At the DFT (r2SCAN) level, RuLaSi3 (#107) shows a Tc (μ* = 0.10) of 2.1 K and a Tc (μ* = 0.16) of 0.51 K. At the DFT (r2SCAN) level, ZnNi2La2 (#71) shows a Tc (μ* = 0.10) of 4.4 K and a Tc (μ* = 0.16) of 2.5 K. At the DFT (r2SCAN) level, Ir5Sc2P2 (#123) shows a Tc (μ* = 0.10) of 0.00 K and a Tc (μ* = 0.16) of 0.00 K. According to PBEsol+SOC, SnAg3Te4 (#121) has a Tc (μ* = 0.10) of 0.11 K and a Tc (μ* = 0.16) of 0.00 K. At the DFT (r2SCAN) level, B2 RuSc shows a Tc (μ* = 0.10) of 0.44 K and a Tc (μ* = 0.16) of 0.00 K. At the DFT (r2SCAN) level, Ba2PtIrN2 (Pmmm) shows a Tc (μ* = 0.10) of 0.00 K and a Tc (μ* = 0.16) of 0.00 K. According to DFT (r2SCAN), ZnNiSc (#63) has a Tc (μ* = 0.10) of 0.40 K and a Tc (μ* = 0.16) of 0.00 K. At the DFT (r2SCAN) level, cubic BiAuCa shows a Tc (μ* = 0.10) of 0.00 K and a Tc (μ* = 0.16) of 0.00 K. According to PBEsol+SOC, hP12-WB2 (P63/mmc) has a Tc (μ* = 0.10) of 0.64 K and a Tc (μ* = 0.16) of 0.00 K. At the DFT (r2SCAN) level, In5Hf2 (#127) shows a Tc (μ* = 0.10) of 0.00 K and a Tc (μ* = 0.16) of 0.00 K. According to PBEsol+SOC, Pt3Ca2Si (#166) has a Tc (μ* = 0.10) of 0.86 K and a Tc (μ* = 0.16) of 0.15 K. At the PBEsol+SOC level, NiAs-type nickel bismuthide shows a Tc (μ* = 0.10) of 0.27 K and a Tc (μ* = 0.16) of 0.00 K. According to DFT (r2SCAN), NiCaGe (#129) has a Tc (μ* = 0.10) of 1.8 K and a Tc (μ* = 0.16) of 0.58 K. According to PBEsol+SOC, Al3Pt2 (#164) has a Tc (μ* = 0.10) of 0.00 K and a Tc (μ* = 0.16) of 0.00 K. At the DFT (r2SCAN) level, Pd2ThSi2 (#139) shows a Tc (μ* = 0.10) of 0.64 K and a Tc (μ* = 0.16) of 0.00 K. At the PBEsol+SOC level, Y2Ga2Te (R-3m) shows a Tc (μ* = 0.10) of 0.00 K and a Tc (μ* = 0.16) of 0.00 K. At the DFT (r2SCAN) level, TiNiP (Pnma) shows a Tc (μ* = 0.10) of 0.86 K and a Tc (μ* = 0.16) of 0.00 K. According to DFT (r2SCAN), BaAg5 (P6/mmm) has a Tc (μ* = 0.10) of 1.2 K and a Tc (μ* = 0.16) of 0.41 K. According to PBEsol+SOC, NiV3Hf2 (#166) has a Tc (μ* = 0.10) of 3.1 K and a Tc (μ* = 0.16) of 1.1 K. At the DFT (r2SCAN) level, Zr2N (#141) shows a Tc (μ* = 0.10) of 2.2 K and a Tc (μ* = 0.16) of 0.59 K. According to DFT (r2SCAN), Sc3Se2S2 (#12) has a Tc (μ* = 0.10) of 0.00 K and a Tc (μ* = 0.16) of 0.00 K. According to DFT (r2SCAN), Zr8C5N3 (R-3m) has a Tc (μ* = 0.10) of 2.1 K and a Tc (μ* = 0.16) of 0.35 K. According to PBEsol+SOC, Pt5SnP (P4/mmm) has a Tc (μ* = 0.10) of 0.59 K and a Tc (μ* = 0.16) of 0.13 K. At the DFT (r2SCAN) level, Sn6Rh7Y4 (#229) shows a Tc (μ* = 0.10) of 0.23 K and a Tc (μ* = 0.16) of 0.00 K. At the PBEsol+SOC level, Ir3LaB2 (#191) shows a Tc (μ* = 0.10) of 3.8 K and a Tc (μ* = 0.16) of 2.0 K. At the DFT (r2SCAN) level, WAlB (tungsten aluminum boride) (#63) shows a Tc (μ* = 0.10) of 0.00 K and a Tc (μ* = 0.16) of 0.00 K. According to DFT (r2SCAN), ZrHfC2 (#166) has a Tc (μ* = 0.10) of 0.00 K and a Tc (μ* = 0.16) of 0.00 K. At the DFT (r2SCAN) level, AlNb3C2 (#194) shows a Tc (μ* = 0.10) of 1.3 K and a Tc (μ* = 0.16) of 0.18 K. At the PBEsol+SOC level, AuPt4Y (#216) shows a Tc (μ* = 0.10) of 2.6 K and a Tc (μ* = 0.16) of 1.4 K. According to DFT (r2SCAN), Zr2HfC3 (#164) has a Tc (μ* = 0.10) of 0.00 K and a Tc (μ* = 0.16) of 0.00 K. At the DFT (r2SCAN) level, Rh2CaP2 (#139) shows a Tc (μ* = 0.10) of 4.9 K and a Tc (μ* = 0.16) of 1.9 K. According to DFT (r2SCAN), perovskite-type Rh3ScB has a Tc (μ* = 0.10) of 0.17 K and a Tc (μ* = 0.16) of 0.00 K.